First-principles data

Calculations on an O atom (bonded to 1 In and 3 Ga; to 1 In and 2 Ga without the defect; 2.81 Å from the defect) at an O vacancy holding one H (charge -1; as H on metal; the missing O was bonded to 2 In, 1 Ga and 1 Zn; nearest metals Zn at 2.1 Å, Ga at 2.2 Å, In at 2.6 Å, Ga at 3.2 Å and In at 3.2 Å) in InGaZnO₄ (amorphous, low density, 4.75 g/cm³) with r2SCAN (remark: such values missed their lab check; a learned potential made the glass; it may ionize in a larger cell; metals trap two of the electrons, and in HSE06 such forms are almost never as stable as charge +1; includes a lasting rearrangement of the glass) yield a ¹⁷O QCC (C_Q) of 2.60 MHz and a quadrupolar asymmetry of 0.63.
Calculations on an O atom (bonded to 3 In; 3.62 Å from the defect) at interstitial H (charge -1; as H on metal; nearest metals In at 1.7 Å, In at 2.4 Å, In at 3.1 Å, Zn at 3.3 Å and Zn at 3.6 Å) in amorphous In-Ga-Zn-O (In:Ga:Zn = 4:2:3) with r2SCAN (remark: such values missed their lab check; a learned potential made the glass; usually not the lowest form at this charge) yield a ¹⁷O QCC (C_Q) of 6.21 MHz and a quadrupolar asymmetry of 0.48.